Crystal & System & Functional & O 2p AO contribution to the excess-electron MO (highly stretched anion) [%] & F 2p AO contribution to the excess-electron MO (highly stretched anion) [%] & Root-mean-square radius of the extra electron's orbital in the much stretched anion [Å] \\
\hline
gaseous OF2 & name: oxygen difluoride & ωB97M-V//ωB97X-D3(BJ) & 85 & 14 & 1.0 \\